Simulation summary

PET-OMat-S+D3(BJ) (machine-learned potential) gives GaAlInN3 (Cm, #8) an E_form of -0.7 eV atom⁻¹.
MACE-MPA-0+D3(BJ) (machine-learned potential) predicts that Hg2Cd3S4Se (R3m, #160) has an elastic stiffness constant C44 of 10.07 GPa.